DFT results

[scalar-relativistic r2SCAN] pair of neutral Mg and Sr atoms in vacuum, lowest electronic state found, positive if the Sr end is positive: dipole moment (0.5 Å apart) = 2.71 D, dipole moment (0.6 Å apart) = 2.44 D, dipole moment (0.7 Å apart) = 3.58 D, dipole moment (0.8 Å apart) = 3.65 D, dipole moment (0.9 Å apart) = 3.51 D, dipole moment (1 Å apart) = 3.34 D
[PBEsol ΔSCF on r2SCAN+rVV10 geometries] clean amorphous InGaZnO₄ surface, C atom (bonded to H, N and C; one of 2 alike) of intact adsorbed pyridine, coverage 0.86 per nm² (remark: its lab check passed, but had no case like this; one small patch, and a learned potential made the glass): core-level C 1s binding energy (from the vacuum level of the adsorbate-free surface, calibrated to one measured line) = 291.82 eV
[PBEsol ΔSCF on r2SCAN+rVV10 geometries] gaseous antimony tribromide (SbBr3), Sb atom (bonded to 3 Br), isolated molecule (remark: its lab check passed, but lacked some of these elements; its calibration, in a metal, may not carry over): core-level Sb 3d5/2 binding energy (from the vacuum level, calibrated to one measured line) = 537.15 eV
[r2SCAN+rVV10//rev-vdW-DF2] CH₂CHCH₂* on Si-terminated PtSi(011) (axis setting b < a < c), 1.58 nm² cell (remark: not checked against measurements): mean formation energy per adsorbate (0.6 per nm², against CH4(g) and H2(g)) = 1.74 eV, mean formation energy per adsorbate (1.9 per nm², against CH4(g) and H2(g)) = 1.77 eV, mean formation energy per adsorbate (2.5 per nm², against CH4(g) and H2(g)) = 1.80 eV, mean formation energy per adsorbate (3.2 per nm², against CH4(g) and H2(g)) = 1.99 eV, mean formation energy per adsorbate (3.8 per nm², against CH4(g) and H2(g)) = 2.11 eV, mean formation energy per adsorbate (5.1 per nm², against CH4(g) and H2(g)) = 2.27 eV